Calculated properties

Q: What does HISS give for a vacancy–H defect pair (V(O)–H(i)) in HfZrO4 (HZO) (Pc) (O site, 1 Hf + 2 Zr neighbours at a mean 2.11 Å, net moment 0 μB at charge +1 and 1 μB at charge 0) (remark: one charge is never the lowest (negative U); this method missed its lab check)?
A: The transition level above valence band (+1/0) is 5.64 eV and the transition level below conduction band (+1/0) is 0.85 eV.